First-principles data

Q: What does HSE06+D3 give for AlS in P63/mmc (at 3 GPa)?
A: The ΔV/V_0 is -8.450 %.